{"compound": "ScAlSi (scandium aluminum silicide)", "space_group": "Pnma", "method": "r²SCAN", "absorptive part of the interband relative permittivity at 3 eV": 18, "absorptive part of the interband relative permittivity at 5 eV": 12}
{"compound": "intermetallic Sr2GaAl2", "space_group": "C2/m", "method": "r²SCAN", "absorptive part of the interband relative permittivity at 3 eV": 11, "absorptive part of the interband relative permittivity at 5 eV": 5.1}
{"compound": "ordered Nb3In0.5Ga0.5", "space_group": "R-3", "method": "r²SCAN", "absorptive part of the interband relative permittivity at 0.5 eV": 133, "absorptive part of the interband relative permittivity at 0.75 eV": 61, "absorptive part of the interband relative permittivity at 1 eV": 36, "absorptive part of the interband relative permittivity at 1.25 eV": 31, "absorptive part of the interband relative permittivity at 1.5 eV": 30, "absorptive part of the interband relative permittivity at 2 eV": 27}
{"compound": "intermetallic HfCu2Zn3", "space_group": "P6/mmm", "method": "r²SCAN", "absorptive part of the interband relative permittivity at 3 eV": 11, "absorptive part of the interband relative permittivity at 5 eV": 11}
{"compound": "intermetallic MgVCoRu", "space_group": "F-43m", "method": "r²SCAN", "absorptive part of the interband relative permittivity at 3 eV": 25, "absorptive part of the interband relative permittivity at 5 eV": 7.9}
{"compound": "SrCuBi2", "space_group": "P4/nmm", "method": "r²SCAN+rVV10", "absorptive part of the interband relative permittivity at 0.5 eV": 74, "absorptive part of the interband relative permittivity at 0.75 eV": 32, "absorptive part of the interband relative permittivity at 1 eV": 14, "absorptive part of the interband relative permittivity at 1.25 eV": 4.8, "absorptive part of the interband relative permittivity at 1.5 eV": 2.9, "absorptive part of the interband relative permittivity at 2 eV": 3.0}
{"compound": "intermetallic Ti2TaIr3", "space_group": "Pmma", "method": "r²SCAN", "absorptive part of the interband relative permittivity at 3 eV": 23, "absorptive part of the interband relative permittivity at 5 eV": 14}
{"compound": "intermetallic La3ZrIn12", "space_group": "P4/mmm", "method": "r²SCAN", "absorptive part of the interband relative permittivity at 0.5 eV": 89, "absorptive part of the interband relative permittivity at 0.75 eV": 39, "absorptive part of the interband relative permittivity at 1 eV": 31, "absorptive part of the interband relative permittivity at 1.25 eV": 37, "absorptive part of the interband relative permittivity at 1.5 eV": 35, "absorptive part of the interband relative permittivity at 2 eV": 24}